First-principles data

CaC₂ (space group I4/mmm) was studied in r2SCAN with HSE06 band edges, where its p type limit above valence band equals 2.58 eV and its n type limit below conduction band equals -1.50 eV.